First-principles data

Crystal  Case  Functional  Remark  Result
amorphous SiO2 with a surface OH concentration of 4.1 × 10¹⁴ cm⁻²  etch step (*O)Si(OH)3 + HF(g) → *OH + SiF(OH)3(g) (HF breaking the last Si-O back bond; once the site has reacted with 2 H2O), Si site with initial Si-O bond lengths of 1.61, 1.61, 1.63 and 1.65 Å, cleavage of the 1.63 Å bond, 1.45 nm² surface cell  r2SCAN+rVV10  one patch of a glass that a learned potential made; one site of one small amorphous model; the surface is metastable, as it has a lower form  change in the cell's outward dipole (after the step, with any gaseous product gone, from the surface before the step) 0.17 e Å
β-Si3N4(0001) with 6.0 NH2 and 6.0 NH per nm²  etch step (*N)2(*NH)SiCl + HF(g) → (*N)2SiClF···*NH2 (HF adding across the Si-N back bond (to *NH)), 1.50 nm² cell  r2SCAN+rVV10  -  change in the cell's outward dipole (with the products adsorbed, from the surface before the step) -0.12 e Å
Cl/Si(100)-(2×1) with Cl-Si-Si-Cl dimers  etch step (*Si)2(*SiCl)SnCl + HCl(g) → (*Si)2SnCl2 + *SiHCl (HCl breaking the Sn-Si dimer bond; Sn in place of the reacting Si atom), A_cell = 1.18 nm²  r2SCAN+rVV10  -  change in the cell's outward dipole (at the transition state, from the surface before the step) -0.13 e Å; Hirshfeld charge of the reacting Sn atom (at the transition state) 0.32 e; Hirshfeld charge of the reacting Si atom (at the transition state) 0.12 e; Hirshfeld charge of the reacting Cl atom (at the transition state) -0.18 e; Hirshfeld charge of the reacting H atom (at the transition state) -0.04 e; change in the cell's outward dipole (with the products adsorbed, from the surface before the step) -0.04 e Å
(100)-oriented Si0.5Ge0.5 with a 2×1 surface whose dimer atoms each carry one H  etch step (*Si)SiF3 + HF(g) + H2O(g) → *SiH + H2O(g) + SiF4(g) (HF breaking the last Si-Si back bond, with H2O as the proton's relay; once the site has reacted with 2 HF), on the Si atom starting with three Si–F bonds (1.58, 1.59, 1.59 Å) and one Si–Si bond (2.33 Å), rupture of the 2.33 Å bond, 1.22 nm² per cell  r2SCAN+rVV10  one random arrangement of the alloy; the saddle covers only a later part of the step  change in the cell's outward dipole (at the transition state, from the surface before the step) 0.15 e Å; Hirshfeld charge of the reacting F atom (at the transition state) -0.20 e; Hirshfeld charge of the reacting O atom (at the transition state) -0.10 e
(110)-oriented germanium in which every top surface atom carries one H atom  etch step (*Ge)(*GeH)2GeH + H2O(g) → (*GeH)2GeH(OH) + *GeH (H2O breaking the Ge-Ge back bond), A_cell = 1.36 nm²  r2SCAN+rVV10  the saddle covers only a later part of the step  change in the cell's outward dipole (at the transition state, from the surface before the step) 0.20 e Å; Hirshfeld charge of the reacting O atom (at the transition state) -0.19 e; Hirshfeld charge of the reacting H atom (at the transition state) 0.03 e